First-principles data

LiSc<sub>6</sub>B<sub>8</sub>N<sub>3</sub> (P-3m1, No. 164); r²SCAN; formation energy: -1.2 eV/atom
Ti<sub>3</sub>NbW<sub>2</sub>C<sub>6</sub> (C2/m, No. 12); PBEsol; formation energy: -0.6 eV/atom
Zr3NbBe2B6 (P6/mmm); r²SCAN; formation energy: -0.9 eV/atom
CuBe<sub>2</sub>AlS<sub>4</sub> (I-4, No. 82); r²SCAN; formation energy: -1.1 eV/atom